Calculated properties

## Si(100)-(2×1), with one H on each dimer atom, etch step (*Ge)2(*GeH)SiH + HCl(g) → (*Ge)2SiHCl + *GeH2 (HCl breaking the Si-Ge dimer bond; Ge in place of three of the site's Si neighbours), 1.18 nm² cell
RPBE//r²SCAN+rVV10 results
remark: r2SCAN+rVV10 missed its lab check on barriers
activation barrier (from the adsorbed state): 1.47 eV
transition-state energy (relative to the separated reactants): 1.56 eV
reverse barrier: 1.88 eV
overall barrier (largest rise from any state to a later one): 1.56 eV